{"compound": "InHf₃B", "space_group": "Pm3̄m", "method": "r2SCAN", "CIE L*": 74, "CIELAB red-green coordinate a*": 4, "b* (CIELAB color)": -8, "C* (CIELAB color)": 9}
{"compound": "ZrAu4Zn3", "space_group": "R-3m", "method": "r2SCAN", "CIE L*": 79, "CIELAB red-green coordinate a*": 5, "b* (CIELAB color)": -2, "C* (CIELAB color)": 5}
{"compound": "CrVB₂", "space_group": "Amm2", "method": "r2SCAN", "CIE L*": 77, "CIELAB red-green coordinate a*": 3, "b* (CIELAB color)": 6, "C* (CIELAB color)": 7}
{"compound": "Sc3Ru2PdIn3", "space_group": "P-62m", "method": "r2SCAN", "CIE L*": 76, "CIELAB red-green coordinate a*": 1, "b* (CIELAB color)": -2, "C* (CIELAB color)": 2}
{"compound": "ThCr2Si2-type Co₂PrSi₂", "method": "r2SCAN", "CIE L*": 70, "CIELAB red-green coordinate a*": 0.00, "b* (CIELAB color)": 3, "C* (CIELAB color)": 3}
{"compound": "Rh₂HoSi₂", "space_group": "I4/mmm", "method": "r2SCAN", "CIE L*": 79, "CIELAB red-green coordinate a*": -4, "b* (CIELAB color)": 12, "C* (CIELAB color)": 13}
{"compound": "TiPd₂Sb", "space_group": "P4/mmm", "method": "r2SCAN", "CIE L*": 75, "CIELAB red-green coordinate a*": -2, "b* (CIELAB color)": -1, "C* (CIELAB color)": 2}
{"compound": "GaAg₄Mg", "space_group": "P4/mmm", "method": "r2SCAN", "CIE L*": 89, "CIELAB red-green coordinate a*": -1, "b* (CIELAB color)": -2, "C* (CIELAB color)": 2}
{"compound": "AlPtPdZr", "space_group": "F4̄3m", "method": "r2SCAN", "CIE L*": 70, "CIELAB red-green coordinate a*": -2, "b* (CIELAB color)": 9, "C* (CIELAB color)": 10}
{"compound": "Rh₆EuSi₄", "space_group": "P6̄m2", "method": "r2SCAN", "CIE L*": 78, "CIELAB red-green coordinate a*": -2, "b* (CIELAB color)": 5, "C* (CIELAB color)": 5}
{"compound": "Ru₂Ba₃O₇", "space_group": "I4/mmm", "method": "r2SCAN", "CIE L*": 46, "CIELAB red-green coordinate a*": -4, "b* (CIELAB color)": -13, "C* (CIELAB color)": 13}
{"compound": "Pd₄Ba₃Ge₂", "space_group": "C2/m", "method": "r2SCAN", "CIE L*": 74, "CIELAB red-green coordinate a*": -3, "b* (CIELAB color)": 8, "C* (CIELAB color)": 9}
{"compound": "YCuZn3", "space_group": "Cmcm", "method": "r2SCAN", "CIE L*": 86, "CIELAB red-green coordinate a*": 1, "b* (CIELAB color)": 23, "C* (CIELAB color)": 23}
{"compound": "WTa₂SeS₅", "space_group": "Cm", "method": "r²SCAN+rVV10", "CIE L*": 59, "CIELAB red-green coordinate a*": 0.00, "b* (CIELAB color)": -10, "C* (CIELAB color)": 10}
{"compound": "YCu", "space_group": "Cmcm", "method": "r2SCAN", "CIE L*": 81, "CIELAB red-green coordinate a*": 1, "b* (CIELAB color)": 13, "C* (CIELAB color)": 13}
{"compound": "Rh₅Ge₃", "space_group": "Pbam", "method": "r2SCAN", "CIE L*": 80, "CIELAB red-green coordinate a*": 0.00, "b* (CIELAB color)": 3, "C* (CIELAB color)": 3}
{"compound": "Y2MgCu2", "space_group": "Immm", "method": "r2SCAN", "CIE L*": 83, "CIELAB red-green coordinate a*": -1, "b* (CIELAB color)": 12, "C* (CIELAB color)": 12}
{"compound": "Zr4Al2S", "space_group": "C2/m", "method": "r2SCAN", "CIE L*": 75, "CIELAB red-green coordinate a*": 1, "b* (CIELAB color)": 2, "C* (CIELAB color)": 2}
{"compound": "Sn₆As₂TeS₃", "space_group": "C2/m", "method": "r²SCAN+rVV10", "CIE L*": 80, "CIELAB red-green coordinate a*": 1, "b* (CIELAB color)": 1, "C* (CIELAB color)": 1}
{"compound": "SrPdO(PO4)", "space_group": "C2/c", "method": "r2SCAN", "CIE L*": 52, "CIELAB red-green coordinate a*": -14, "b* (CIELAB color)": -4, "C* (CIELAB color)": 15}
{"compound": "Zn₁₇NbSc", "space_group": "R3m", "method": "r2SCAN", "CIE L*": 79, "CIELAB red-green coordinate a*": 1, "b* (CIELAB color)": -1, "C* (CIELAB color)": 1}
{"compound": "Be₁₇Nb₂", "space_group": "R3̄m", "method": "r2SCAN", "CIE L*": 76, "CIELAB red-green coordinate a*": 1, "b* (CIELAB color)": 3, "C* (CIELAB color)": 4}
{"compound": "In₂AgMgSc₄", "space_group": "R3̄m", "method": "r2SCAN", "CIE L*": 77, "CIELAB red-green coordinate a*": 0.00, "b* (CIELAB color)": 4, "C* (CIELAB color)": 4}
{"compound": "Au₂Pt₅Zr", "space_group": "Fmmm", "method": "r2SCAN", "CIE L*": 85, "CIELAB red-green coordinate a*": -4, "b* (CIELAB color)": 2, "C* (CIELAB color)": 4}
{"compound": "In₃Ir₂TiHf₂", "space_group": "Amm2", "method": "r2SCAN", "CIE L*": 80, "CIELAB red-green coordinate a*": 1, "b* (CIELAB color)": 2, "C* (CIELAB color)": 3}
{"compound": "LaSc2Ga4", "space_group": "Immm", "method": "r2SCAN", "CIE L*": 73, "CIELAB red-green coordinate a*": 1, "b* (CIELAB color)": 4, "C* (CIELAB color)": 4}
{"compound": "Ag₆Sr₂Ba", "space_group": "P6/mmm", "method": "r2SCAN", "CIE L*": 83, "CIELAB red-green coordinate a*": -2, "b* (CIELAB color)": 4, "C* (CIELAB color)": 5}
{"compound": "In₂AuPtSr", "space_group": "P4/nmm", "method": "r2SCAN", "CIE L*": 87, "CIELAB red-green coordinate a*": -5, "b* (CIELAB color)": 8, "C* (CIELAB color)": 9}
{"compound": "Pt₂FeMo", "space_group": "I4/mmm", "method": "r2SCAN", "CIE L*": 81, "CIELAB red-green coordinate a*": -1, "b* (CIELAB color)": 0.00, "C* (CIELAB color)": 1}
{"compound": "FeSmB₄", "space_group": "Pbam", "method": "r2SCAN", "CIE L*": 72, "CIELAB red-green coordinate a*": 2, "b* (CIELAB color)": 5, "C* (CIELAB color)": 5}
{"compound": "AlGaZn₂Ca", "space_group": "Imm2", "method": "r2SCAN", "CIE L*": 79, "CIELAB red-green coordinate a*": -2, "b* (CIELAB color)": -3, "C* (CIELAB color)": 3}
{"compound": "WNbZr", "space_group": "Imma", "method": "r2SCAN", "CIE L*": 83, "CIELAB red-green coordinate a*": -2, "b* (CIELAB color)": 0.00, "C* (CIELAB color)": 2}